Simulation summary

[PBEsol] Sr6GeN2 (space group C2/m), (110) surface, 9.5 Å film: electronic DOS in a window of about ±0.2 eV centered on the Fermi energy = 0.617 states/eV per atom
[PBEsol] AlIn₂Zr₃ (space group #123): electronic DOS in a window of about ±0.2 eV centered on the Fermi energy = 0.753 states/eV per atom, G_Hill = 54.73 GPa, isotropic Young's modulus in the Voigt–Reuss–Hill (VRH) scheme = 140.1 GPa, stiffness matrix element C11 = 172.4 GPa, stiffness matrix element C12 = 63.91 GPa, stiffness matrix element C13 = 81.35 GPa
[r2SCAN] Mg₅Sc₃ (100) (space group #139), 5.0 Å film: electronic DOS in a window of about ±0.2 eV centered on the Fermi energy = 1.029 states/eV per atom
[HSE06] CoNi2Cu2Al5 (space group P4mm), (110) surface, 8.2 Å film: electronic DOS in a window of about ±0.2 eV centered on the Fermi energy = 0.255 states/eV per atom, maximum local spin moment = 1.617 Bohr magnetons
[OFR2] Ru (space group #166): electronic DOS in a window of about ±0.2 eV centered on the Fermi energy = 0.865 states/eV per atom, mean Fermi speed = 5.432 10⁵ m/s
[r2SCAN] S₄ScY₄ (101) (space group #87), 9.1 Å film: electronic DOS in a window of about ±0.2 eV centered on the Fermi energy = 0.640 states/eV per atom
[PBEsol] AlCuNb (110) (space group #107), 12.2 Å film: electronic DOS in a window of about ±0.2 eV centered on the Fermi energy = 0.553 states/eV per atom
[r2SCAN] Mo₃Ta₄ (space group #166): electronic DOS in a window of about ±0.2 eV centered on the Fermi energy = 0.738 states/eV per atom
[mBEEF] Au₂SbSr₂ (space group #71): electronic DOS in a window of about ±0.2 eV centered on the Fermi energy = 0.413 states/eV per atom
[PBEsol] RhPt2Zn (space group I4/mmm), (100) surface, 5.8 Å film: electronic DOS in a window of about ±0.2 eV centered on the Fermi energy = 0.955 states/eV per atom, maximum local spin moment = 0.000 Bohr magnetons
[r2SCAN] Co₂Ru₅ (space group #166): electronic DOS in a window of about ±0.2 eV centered on the Fermi energy = 0.999 states/eV per atom, near-EF spin polarization = -16.64 %, maximum local spin moment = 1.939 Bohr magnetons
[MS-PBEl] AgNbS₄Ta (space group #156): electronic DOS in a window of about ±0.2 eV centered on the Fermi energy = 0.392 states/eV per atom
[PBEsol] La2Pd2Sn, (100) film, about 12 Å thick (on the ordered crystal's own axes), with Lu for the outermost La: electronic DOS in a window of about ±0.2 eV centered on the Fermi energy = 0.469 states/eV per atom
[optB88-vdW] D03 Ta3W (space group Fm-3m), (110) surface, 9.2 Å film: electronic DOS in a window of about ±0.2 eV centered on the Fermi energy = 1.017 states/eV per atom
[PBEsol] TiPt7 (space group I4/mmm), (100) surface, 9.7 Å film: electronic DOS in a window of about ±0.2 eV centered on the Fermi energy = 0.870 states/eV per atom
[HSE06] MgOSc₂ (112̄0) (space group #160), 8.0 Å film: electronic DOS in a window of about ±0.2 eV centered on the Fermi energy = 0.619 states/eV per atom